DFT results

- Ba₃AgUS₆ in R3̄c, No. 167: r²SCAN+rVV10 average QTAIM atomic volume of Ag 22.0 Å³, average QTAIM atomic volume of Ba 26.7 Å³, average QTAIM atomic volume of U 17.5 Å³, average QTAIM atomic volume of S 29.9 Å³
- CsSrAs in Pnma: r²SCAN+rVV10 density of states effective mass for electrons 0.55 m0, 300 K effective density of conduction-band states N_C 1e+19 per cm³, energy of the next conduction band above the lowest one 0.13 eV, effective mass of holes 3.6 m0, m_dh* 8.4 m0, valence band effective density of states N_v at 300 K 6.1e+20 per cm³
- CrPd₂Au in P4/mmm, No. 123: r2SCAN atomic volume 15.5 Å3/atom
- KNaCuF₆ in P312, No. 149: r2SCAN density of states effective mass for electrons 15 m0, 300 K effective density of conduction-band states N_C 1.4e+21 per cm³, energy distance to the bottom of the conduction band of opposite spin 0.55 eV, effective mass of holes 36 m0, m_dh* 16 m0, valence band effective density of states N_v at 300 K 1.7e+21 per cm³
- Ti₂TaCu₆ in P6/mmm, No. 191: r2SCAN ΔH_f -0.07 eV atom⁻¹
- LaPt₂CuAl in I4̄m2, No. 119: r2SCAN average QTAIM atomic volume of La 20.5 Å³, average QTAIM atomic volume of Pt 26.9 Å³, average QTAIM atomic volume of Cu 13.7 Å³, average QTAIM atomic volume of Al 7.4 Å³
- FrZnBP₂O₈ in P1̄, No. 2: r2SCAN Zn 3d orbital occupancy per atom 9.9, mean energy of the filled zinc 3d states measured from the valence band edge -3.52 eV, B 2p orbital occupancy per atom 1.1, mean energy of the filled boron 2p states measured from the valence band edge -6.75 eV, P 3p orbital occupancy per atom 1.1, mean energy of the filled phosphorus 3p states measured from the valence band edge -5.28 eV
- CsNpO₂(CO₃) in P6₃/mmc, No. 194: HSE06 theoretical minimum vertical gap between the valence and conduction bands 4.12 eV
- ScTiNi₄ in F4̄3m, No. 216: r2SCAN interband imaginary permittivity ε″ at 3 eV 13, interband imaginary permittivity ε″ at 5 eV 7.1
- Sc₅ZrSn₃ in P6₃/mcm, No. 193: r2SCAN ω_p 2.64 eV, Fermi velocity v_F (rms) 3.09 ×10⁵ m/s, product of resistivity and mean free path 23.2 ×10⁻¹⁶ Ω m², smallest principal plasma frequency 1.77 eV, maximum plasma frequency 3.83 eV, resistivity scaling figure of merit ρλ for the best axis 11.7 ×10⁻¹⁶ Ω m²
- Ti₁₂CoGa₃ in Pmm2, No. 25: r2SCAN ΔH_f -0.24 eV atom⁻¹
- Y₂Pt₉Cu in P4/mmm, No. 123: r2SCAN bare conduction-electron plasma energy E_p 4.21 eV, minimum Drude plasma frequency over polarization directions 3.02 eV, lowest plasmon energy 21.51 eV, opaque-surface solar absorptance α_sol 38 %, daylight transmittance of a 10 nm film 14 %, bandwidth of hyperbolic dispersion 0.00 eV